DFT results

the elementary step COH* → OH* + C* on CoAl(110) with mixed Al/Co termination was studied in harmonic transition-state theory on r2SCAN+rVV10//rev-vdW-DF2 (remark: the same calculation in rev-vdW-DF2 missed its lab check on barriers; the slab's lower magnetic state isn't used), where its log10 of the forward rate constant in s⁻¹ (200 °C) equals 1.3, its log10 of the forward rate constant in s⁻¹ (300 °C) equals 3.3, its log10 of the forward rate constant in s⁻¹ (400 °C) equals 4.7 and its log10 of the backward rate constant in s⁻¹ (300 °C, per site at unit coverages) equals -0.2.

Within harmonic transition-state theory on r2SCAN+rVV10//rev-vdW-DF2, scission of surface-bound Si2H6 to 2 surface SiH3 on the silicon-terminated (112) facet of tetragonal MoSi2 (remark: the same calculation in rev-vdW-DF2 missed its lab check on barriers; DFT didn't follow the whole path) is found to have a log10 of the forward rate constant in s⁻¹ (200 °C) of 6.5, a log10 of the forward rate constant in s⁻¹ (300 °C) of 7.4, a log10 of the forward rate constant in s⁻¹ (400 °C) of 8.1, a log10 of the backward rate constant in s⁻¹ (300 °C, per site at unit coverages) of -5.2 and a log10 of the reaction probability per collision from the gas (300 °C) of -4.6.

Within harmonic transition-state theory on r2SCAN+rVV10//rev-vdW-DF2, CH3C* → CH3* + C* on Ru/Si-terminated RuSi(110) (CsCl structure) (remark: the same calculation in rev-vdW-DF2 missed its lab check on barriers) is found to have a log10 of the forward rate constant in s⁻¹ (200 °C) of -5.8, a log10 of the forward rate constant in s⁻¹ (300 °C) of -2.5, a log10 of the forward rate constant in s⁻¹ (400 °C) of -0.2 and a log10 of the backward rate constant in s⁻¹ (300 °C, per site at unit coverages) of 3.6.

Within harmonic transition-state theory on optB88-vdW//rev-vdW-DF2, the reaction Mo(cyclo[CCHCHCHCH])(Cp)* → Mo(Cp)* + cyclo[CCHCHCHCH]* on Mo(111) (remark: the same calculation in rev-vdW-DF2 missed its lab check on barriers) is found to have a log10 of the forward rate constant in s⁻¹ (200 °C) of 5.6, a log10 of the forward rate constant in s⁻¹ (300 °C) of 7.0, a log10 of the forward rate constant in s⁻¹ (400 °C) of 7.9 and a log10 of the backward rate constant in s⁻¹ (300 °C, per site at unit coverages) of 1.7.

the splitting of adsorbed AlH(CH3)2 into adsorbed Al(CH3)2 and one hydrogen adatom on the Al-terminated (001) face of theta-phase CuAl2 precovered with copper at an areal density of 21.9 atoms/nm² (in-plane cell area 1.46 nm²) was studied in harmonic transition-state theory on rev-vdW-DF2 (remark: this method missed its lab check on clean surfaces' barriers; the surface itself rearranges; the layer rearranges into a lower form than its reference; it may split as it lands; the layer has a lower arrangement that the search missed; the barrier may be too high, as the path starts above the reactants' lowest state; counts from the reactant's rearranged layer; the layer is metastable), where its log10 of the forward rate constant in s⁻¹ (200 °C) equals 4.4, its log10 of the forward rate constant in s⁻¹ (300 °C) equals 6.1 and its log10 of the forward rate constant in s⁻¹ (400 °C) equals 7.3.

Within harmonic transition-state theory on optB88-vdW//rev-vdW-DF2, the dehydrogenation of Hacac* to acac* and H* over Ir(211) (Hacac: acetylacetone (enol), acac: acetylacetonate) (remark: the same calculation in rev-vdW-DF2 missed its lab check on barriers) is found to have a log10 of the forward rate constant in s⁻¹ (200 °C) of 7.1, a log10 of the forward rate constant in s⁻¹ (300 °C) of 8.1, a log10 of the forward rate constant in s⁻¹ (400 °C) of 8.9, a log10 of the backward rate constant in s⁻¹ (300 °C, per site at unit coverages) of 1.6 and a log10 of the reaction probability per collision from the gas (300 °C) of 0.0.

the reaction RuO(chd)* → Ru(chd)* + O* on Ru(10-11) (chd: 1,3-cyclohexadiene) was studied in harmonic transition-state theory on optB88-vdW//rev-vdW-DF2 (remark: the same calculation in rev-vdW-DF2 missed its lab check on barriers), where its log10 of the forward rate constant in s⁻¹ (200 °C) equals 9.0, its log10 of the forward rate constant in s⁻¹ (300 °C) equals 9.8, its log10 of the forward rate constant in s⁻¹ (400 °C) equals 10.3 and its log10 of the backward rate constant in s⁻¹ (300 °C, per site at unit coverages) equals 7.4.

Within harmonic transition-state theory on rev-vdW-DF2, the reaction COH* → CO* + H* on Ni/Si-terminated NiSi(010) (axes b < a < c) (remark: this method missed its lab check on barriers) is found to have a log10 of the forward rate constant in s⁻¹ (200 °C) of 9.0, a log10 of the forward rate constant in s⁻¹ (300 °C) of 9.6, a log10 of the forward rate constant in s⁻¹ (400 °C) of 10.0 and a log10 of the backward rate constant in s⁻¹ (300 °C, per site at unit coverages) of 1.6.